First-principles data

## triclinic VO2F [P1, triclinic]
r²SCAN shifted to the HSE06 gap results
refractive index n (λ → ∞): 2.15
ε∞: 4.62
real part of the complex refractive index at 589 nm: 2.25
static electronic birefringence: 0.499
Δn at 589 nm: 0.567
Abbe's number: 16

## Gd2C3 [I-43d]
r2SCAN results
total magnetic moment per atom: 0.00 μB/atom

## orthorhombic AgCoPdO4 [Imma, orthorhombic]
r²SCAN+U shifted to the HSE06 gap results
index of refraction along a at a wavelength of 589 nm: 4.03
refractive index along the b axis at 589 nm: 3.95
refractive index nc at 589 nm: 4.57

## monoclinic LaMn2AsN2 [P2_1/m, monoclinic]
r2SCAN results
dNN(Mn–N): 1.81 Å
dNN(Mn–As): 2.39 Å
dNN(La–N): 2.42 Å